First-principles data

Ir(211) with adsorbed BH2F by detailed balance with unit sticking on rev-vdW-DF2 (remark: this method missed its lab check on binding energies; a bond is so stretched that an adsorbate may be little more than its pieces; some starts fell apart, so it may be short-lived) -> log10 k_des (s⁻¹) at 200 °C 2.5, log10 k_des (s⁻¹) at 300 °C 5.0, log10 k_des (s⁻¹) at 400 °C 6.6